Computed values

With r2SCAN+D3(BJ), we obtain for Zr2PtS6 (space group P-3m1) (+3% uniaxial strain along [1-100]) a lowest Γ-point phonon frequency excluding acoustic modes (imaginary reported as negative) of 26.72 cm^-1. Calculations on GaAlNAs (space group Pmn21, No. 31) with DFT-r2SCAN yield a polycrystalline shear wave velocity of 3.400 km s⁻¹ and an elastic-constant Debye temperature TD of 446.1 K. Calculations on AuSnSb2 (space group Cmmm, No. 65) (at p = 0.5 GPa) with DFT-r2SCAN yield a lowest Γ-point phonon frequency excluding acoustic modes (imaginary reported as negative) of 39.46 cm^-1. With DFT-PBEsol, we obtain for MoRuNi2 (space group I4/mmm, No. 139) (remark: without LO-TO splitting) a highest phonon wavenumber at q = 0 (without LO–TO splitting) of 238 cm^-1. Calculations on BaRhAg2 (space group R3m, No. 160) with DFT (LDA) yield a DOS within ~0.2 eV of EF of 0.495 states/eV per atom and a Fermi-surface average of vF of 5.447 10⁵ m/s. With optB88-vdW, we obtain for V6CN5 (space group Amm2, No. 38) (remark: doubtful: it includes the strain energy of another functional's geometry) a formation energy from the elements of -1.05 eV/atom. With DFT-HSE06, we obtain for Ca3Zn2Ga (space group P4/mmm, No. 123) (remark: without LO-TO splitting) a highest phonon wavenumber at q = 0 (without LO–TO splitting) of 183 cm^-1. Calculations on MgV2S4 (space group C2/m) (on the lattice of MgV2Se4) with SevenNet-l3i5 (machine-learned potential) (remark: without LO-TO splitting) yield a highest phonon wavenumber at q = 0 (without LO–TO splitting) of 322 cm^-1. Calculations on Na2AgScCl6 (space group R-3, No. 148) with MACE-MPA-0 (machine-learned potential) yield a volume per atom of 25.6 Å³/atom. With AM05, we obtain for LiH3N3C3O3Cl (space group R3m) an average ε∞ of 2.587, a long-wavelength index of refraction (isotropic average) of 1.609 and a birefringence (ne − no) of -0.289. Calculations on CsY2TlSe4 (space group P-6m2, No. 187) (ε_[0001] = -1%, uniaxial) with MS-B86bl yield an energy difference ΔE with respect to the unstrained lattice of 0.599 meV atom⁻¹ and a uniaxial stress σ (positive in tension) of -0.567 GPa. Calculations on CGe2Pb2Si3 (space group C2, No. 5) with DFT-PBEsol yield a DOS within ~0.4 eV of EF of 0.129 states/eV per atom, a maximum phonon frequency at Γ (simulation cell) of 777.7 cm^-1 and a formation energy referenced to the I-42m phases of CGe2Si5 and CGe2Pb5 of 77.46 meV atom⁻¹.